Simulation summary

wurtz-stannite AgCd2GaSe4 [Pmn21] / DFT (LDA) (remark: doubtful: it includes the strain energy of another functional's geometry) / heat of formation: -0.44 eV/atom